[r2SCAN-D4//ωB97X-D3(BJ)] ion-pair dissociation of gaseous ScBr into Sc⁺ and Br⁻ by electron impact (remark: not checked against measurements; a ground state's spin is unsure; an electronic state is unsure): thermochemical threshold energy at 0 K = 7.18 eV
[r2SCAN-D4//ωB97X-D3(BJ)] N⁺ + S + 2e⁻ channel of gas-phase NS electron ionization (remark: not checked against measurements): thermochemical threshold energy at 0 K = 19.62 eV